DFT results

* Ag2GaBO4 (space group I-4): r2SCAN meta-GGA hole effective mass mh* in the (001) plane 3.6 m_0, hole eff. mass (c direction) 6.2 m_0
* CsTiPS5 (space group P-1): r2SCAN+rVV10 energy above the ground-state hull 0.0 meV per atom, cohesive energy per atom 4.19 eV/atom, calculated density 2.94 g cm⁻³
* LaNi2 (space group P6/mmm): r2SCAN meta-GGA real dielectric function ε1(633 nm) 1.2, ε″(633 nm) 25
* Sr2IrGa (space group No. 160): r2SCAN+rVV10 free-carrier plasma frequency 3.36 eV, rms electron group velocity at EF 4.86 ×10⁵ m/s, product of electrical resistivity ρ and carrier mean free path λ 22.3 ×10⁻¹⁶ Ω m², min. plasma freq. 2.77 eV, ωp,max 3.62 eV, figure of merit ρλ along the optimal transport axis 20.3 ×10⁻¹⁶ Ω m²